Simulation summary

DFT (r2SCAN) gives ErNiO3 (erbium nickelate) (Pnma) (remark: 4f moments left out) a net moment of 0.2 μB/atom.